Computed values

[a collision-limit estimate on PBE0-D3(BJ) with Lindemann falloff] gas-phase reaction CH3C(CH2)NC(CH3)NCCH2 → CH3C(CH2)NCCH3 + CH2CN (remark: not checked against measurements): log10 of an upper bound on the rate constant in s⁻¹ (300 °C, in 100 Pa of N2) = -2.3
[rev-vdW-DF2] α-cristobalite SiO₂(101) slab bearing 4.9 NH₂ per square nanometer of surface, band of the antisymmetric deformation of CH3 bonded to C (mixed with the scissor of CH2 bonded to C and N; antisymmetric deformation of CH3 bonded to N; 7 modes per cell) at the reacting site after the step N-H* + Hf(NEtMe)4 → N-Hf(NEtMe)3* + HNEtMe, in-plane cell area of 1.6 nm² (remark: such values missed their lab check in r2SCAN+rVV10; one of several forms of this termination; the product may have lower forms): harmonic wavenumber (intensity-weighted mean) = 1435 cm-1
[ωB97X-D3(BJ)] the transition state of the gas-phase ligand exchange Hf(N(CH3)2)4 + BH3 → HfH(N(CH3)2)3 + BH2N(CH3)2, singlet path, step 2 of 2: magnitude of the imaginary frequency = 75 cm-1, Hf-B distance (additional bond between the two reactants) = 2.56 Å, Hf-B Mayer bond order (additional bond between the two reactants) = 0.37, Hf-H distance (additional bond between the two reactants) = 2.09 Å, Hf-H Mayer bond order (additional bond between the two reactants) = 0.31, total Hirshfeld charge on the first reactant's atoms = 0.21 e
[HSE06 on r2SCAN geometries] amorphous InGaZnO4 of low density (5.53 g/cm³), O atom (bonded to 2 In and 1 Ga; 2.79 Å from the defect) at interstitial H (charge -1; as H on metal; nearest metals In at 1.7 Å, Ga at 2.9 Å, In at 2.9 Å, Ga at 3.4 Å and Ga at 3.5 Å) (remark: such values missed their lab check; a learned potential made the glass; usually not the lowest form at this charge; includes a lasting rearrangement of the glass): quadrupole coupling C_Q of ¹⁷O = 4.28 MHz
[r2SCAN-D4/SMD//B3LYP-D4] peracetic acid oxidation of the Ge-H bond of the germanium model cluster Ge(GeH₃)₂F-H in water, 3 additional explicit water molecules, 1 M etchant, stepwise oxidation (remark: this method missed its lab check; the change with temperature is unreliable; B3LYP-D4 and ωB97M-V disagree, so the saddle may be misplaced; ωB97M-V's barriers for Ge and SiGe are far above those from measured etch rates): log10 of the Eyring rate per bond in s⁻¹ (80 °C, 1 mol/L of etchant) = 2.4
[HSE06 ΔSCF on r2SCAN+rVV10 geometries] OH/H-terminated Si(100)-(2×1) (one of each per dimer, all OH on the same side of the dimer row), O atom (in CH2O2; bonded to H and C) of reacted HCOOH (inserted into a surface Si-Si bond), θ = 0.85 nm⁻² (remark: not checked against measurements; other products may be lower): core-level O 1s binding-energy shift (relative to O bonded to H and C in gaseous HCOOH) = -3.30 eV
[BEEF-vdW on rescaled rev-vdW-DF2 geometries] Br substituting for one Si atom at a depth of 2.1 Å in Sc-terminated ScSi(010), axes c < a < b (remark: the same calculation in rev-vdW-DF2 missed its lab check on pure metals): substitution energy (Br taken from gaseous HBr minus ½ H2, Si returned to solid Si) = 1.28 eV, segregation energy (from the like site 5.4 Å deep, negative if this site is favored) = -0.38 eV
[PBE0-D3(BJ)] gaseous Zn(vinyl)Cl: Zn-C distance (centre to ligand) = 1.896 Å, Zn-Cl distance (centre to ligand) = 2.085 Å, intrinsic atomic orbital charge on the central Zn = 1.24 e, Bader charge on the central Zn = 0.95 e
[RPBE on r2SCAN+rVV10 geometries] lone Ta atom on a free-standing 1H-MoS₂ sheet, one layer thick, with Nb substituting for one Mo (remark: not checked against measurements; a trap on the path costs more to leave; assumes that the spin changes freely): barrier to pass through the sheet from where it lands = 1.81 eV
[optB88-vdW//rev-vdW-DF2] reaction C2H4* → 2 CH2* on Mo/N-terminated β-Mo2N(001) (remark: not checked against measurements): reaction energy (each species adsorbed separately) = 0.12 eV
[LAK on r2SCAN geometries] amorphous InGaZnO_x (In/Ga/Zn molar ratio 3/1/2), O atom (bonded to 2 In and 1 Ga; 3.54 Å from the defect) at interstitial H (charge -1; as a hydroxyl; nearest metals Zn at 2.3 Å, Ga at 2.4 Å, Zn at 2.7 Å, In at 2.8 Å and Ga at 2.8 Å) (remark: such values missed their lab check; a learned potential made the glass; it may ionize in a larger cell; metals trap two of the electrons, and in HSE06 such forms are almost never as stable as charge +1; includes a lasting rearrangement of the glass): quadrupole coupling C_Q of ¹⁷O = -2.39 MHz
[optB88-vdW//rev-vdW-DF2] Si-terminated hexagonal MoSi₂(101̄1) covered with atomic bromine, in-plane cell area 1.07 nm² (remark: not checked against measurements; the surface itself rearranges; may be far too high, as forms that rebuild the surface were set aside): mean formation energy per adsorbate (11.2 per nm², against Br2(g)) = -1.13 eV
[LAK] H_i in an m-ZrO₂(010) stack between TiN(001) electrodes with 5.5 O/nm² in excess, d = 2.0 Å from the electrode's outermost plane, interface 1, 9.2×10¹³ cm^-2 (remark: one site in one model; not checked against measurements): formation energy at the electrode's Fermi level (against H2 molecules) = 0.19 eV
[r2SCAN+rVV10 on rev-vdW-DF2 geometries] Ti single atom + V_S(top) in free-standing 1H-NbS₂ monolayer (remark: not checked against measurements; noisy, as this method makes the sheet falsely magnetic): barrier to pass through the sheet from where it lands (from above) = 1.50 eV, barrier to pass through the sheet from where it lands (from below) = 2.12 eV
[rev-vdW-DF2] parallel bilayer of HfS2 on H-MoTe2 midway between AbA BcA and AbA CaB stacking, atomic planes listed from the bottom, A/B/C for anions, layers strained to share one in-plane unit cell (remark: not checked against measurements; rough, as the gap is nearly or fully closed): electrostatic potential step (vacuum above minus below) = -291.1 mV
[PBEsol ΔSCF on HSE06 geometries] amorphous Al2O3 on β-Ga2O3(-201), Al atom (bonded to 3 O at 1.75 to 1.77 Å and 1 F at 1.83 Å; bonded to the added F; 0.5 Å into the amorphous Al2O3 from the interface) at an O vacancy with added F (charge +1; 0.9 Å into the amorphous Al2O3 from the interface) in a stack (remark: atoms' shifts narrowly missed their lab check; one small model of the interface; the glass has partly ordered; the frozen core made Al's shifts 12% off in test molecules): core-level Al 2p binding-energy shift (relative to the same atom without the defect) = 1.01 eV, initial-state part of the Al 2p shift (relative to the same atom without the defect) = 0.96 eV, final-state (screening) part of the Al 2p shift (relative to the same atom without the defect) = 0.05 eV
[r2SCAN with semicore states] amorphous InGaZnO_x (In/Ga/Zn molar ratio 2/1/1), O atom (bonded to 3 In and 1 Zn at 1.89 to 2.19 Å), undefected host, quenched structure no. 7 (remark: such values missed their lab check; a learned potential made the glass): quadrupole coupling C_Q of ¹⁷O = 1.55 MHz
[vdW-DF2] pyridine adsorbed on Ir(111), with a quarter layer of O in fcc hollows (2×2), molecular adsorbate, areal density 0.98 nm⁻² (remark: at best metastable, as a reacted form is lower in r2SCAN+rVV10): shortest bond from adsorbate N to surface Ir = 2.25 Å
[HSE06 (partly with r2SCAN force constants) + T-matrix and Boltzmann transport] wurtzite GaN, aluminum in an interstitial position (Alᵢ), direction-averaged, defect charge +3, carrier-phonon scattering not included (remark: the same calculation in r2SCAN missed its lab check on dopants that give free carriers; the defect's scattering is probably a little low): threshold defect concentration (lowering the lattice thermal conductivity at 300 K by 10%) = 2.4e+18 cm⁻³, threshold defect concentration (lowering the lattice thermal conductivity at 300 K by 50%) = 3.4e+19 cm⁻³
[r2SCAN] amorphous InGaZnO_x (In/Ga/Zn molar ratio 4/2/3), Zn atom (bonded to 4 O; 3.91 Å from the defect) at interstitial H (charge -1; as a hydroxyl; nearest metals Ga at 2.4 Å, Zn at 2.6 Å, Zn at 2.8 Å, In at 2.9 Å and Ga at 3.0 Å) (remark: such values missed their lab check; a learned potential made the glass; metals trap two of the electrons, and in HSE06 such forms are almost never as stable as charge +1): quadrupole coupling C_Q of ⁶⁷Zn = -13.7 MHz, field-gradient asymmetry η = 0.69
[PBEsol] Co (space group Fm3̄m), freestanding 0.69-nm-thick (100)-oriented thin film, thickness of 4 atomic planes (remark: a lower magnetic state may have been missed): density of states at the Fermi level = 1.27 states/(eV atom)
[optB86b-vdW on r2SCAN geometries] TiAl₃ (space group I4/mmm), vacancy-mediated tin diffusion, Al sublattice, paired with V_Al, rich limits at the elemental references or the onset of spontaneous vacancy formation, other compounds not considered (remark: the same calculation in r2SCAN missed its lab check; an upper bound; diffusion in real samples may be far faster): activation energy of diffusion with equilibrium vacancies (Ti-rich) = 2.43 eV, activation energy of diffusion with equilibrium vacancies (Al-rich) = 2.96 eV
[RPBE] V_Al on the Al-terminated D0_22 Al₃Nb(101) surface, bulk-terminated, minimum-surface-energy termination (remark: the same calculation in r2SCAN missed its lab check on pure metals' adatoms; this ideal face wouldn't be stable in equilibrium): migration barrier (along [010]) = 0.67 eV, migration barrier (across [010]) = 0.76 eV
[r2SCAN + Boltzmann transport with a constant mean free path] Hf₃AlN (space group Cmcm), DFT-r2SCAN optimised structure, a0 < c0 < b0 (remark: this method missed its lab check; so anisotropic that a polycrystal's value can lie far from the mean): ordinary weak-field Hall coefficient at 295 K (negative if electron-like) (field along a) = 14.6 ×10⁻¹⁰ m³/C, ordinary weak-field Hall coefficient at 295 K (negative if electron-like) (field along b) = 0.964 ×10⁻¹⁰ m³/C, ordinary weak-field Hall coefficient at 295 K (negative if electron-like) (field along c) = -1.91 ×10⁻¹⁰ m³/C, ordinary weak-field Hall coefficient at 295 K (negative if electron-like) (averaged over directions) = 4.53 ×10⁻¹⁰ m³/C
[r2SCAN+rVV10] Ti-substituted ZrO₂ (monoclinic, P21/c) with a Ti cation fraction of 12.5%, unstressed, disorder represented by a single Zr₂₈Ti₄O₆₄ quasirandom cell: monoclinic angle = 99.2 degrees, volume per cation site = 34.33 Å³
[r2SCAN] Ge-I, titanium in an interstitial position (Tiᵢ), most stable geometry for each charge state: isotropic principal value of the elastic dipole (positive if it expands the crystal) (charge +1, Fermi level at the valence band top) = 6.5 eV
[transition-state theory on optB88-vdW//r2SCAN+rVV10] amorphous Si₃N₄ with surface densities of 4.3 NH₂ and 4.3 NH per nm², (cyclopentadienyl)tris(dimethylamido)hafnium adsorbed on a full inhibitor layer of pivalic acid (bound by tBuCOOH + NH2* → C5H9O2* + NH3; 3.4 per nm²), less one molecule per cell,, surface cell area 1.16 nm², p = 10 Pa (remark: not checked against measurements; one patch of a glass that a learned potential made; the slab has a lower form; with estimated vibrations): log10 of the equilibrium fractional coverage by the intact molecule, ignoring reactions (250 °C) = -5.1
[r2SCAN+rVV10] SiH2I2 adsorbed on bare Si0.5Ge0.5(100), with buckled dimers (p(2×2)), coverage 0.82 per nm², intact (remark: one random arrangement of the alloy; at best metastable, as a reacted form is lower in r2SCAN+rVV10): shortest bond from adsorbate I to surface Si = 2.84 Å, largest change in I-Si bond length on adsorption = 0.074 Å, largest change in Si-H bond length on adsorption = -0.004 Å
[rev-vdW-DF2] the reaction CH3C(CH)CH2* → CH2C(CH)CH2* + H* on Al/Ir-terminated IrAl(110) (remark: not checked against measurements): reaction energy (each species adsorbed separately) = 0.30 eV
[HSE06] zinc-blende AlAs (space group F4̄3m), strontium at the aluminum position (Sr_Al) (remark: not converged with the cell's size; not checked against measurements): transition level above valence band (+1/0) = 0.42 eV, transition level below conduction band (+1/0) = 1.67 eV
[RPBE-D3//r2SCAN+rVV10] AlMe3 adsorbed on bare monoclinic WO3(001), coverage 0.92 per nm², reacted: split into AlC2H6 (on O) and CH3 (on O), 1 Al-C bond opened (remark: not checked against measurements; electrons probably enter the slab's conduction band, so it's sensitive to the cell and method; counts from the monomer, though the vapour can be largely dimers; other products may be lower): reactive adsorption energy from the gas (negative if exothermic) = -1.84 eV
[PBEsol on r2SCAN+rVV10 geometries] a free-standing (011) film of 8 cation layers cut from polar orthorhombic (Pca21) Hf0.5Zr0.5O2, polar axis c, Hf and Zr in alternate planes, with 1 × (NH2⁻ added on the positive face and H⁺ added on the negative face) per 37 Å² cell (remark: not checked against measurements; sensitive to the arrangement of H): vacuum level at the polarization's positive face minus that at its negative face = 0.79 eV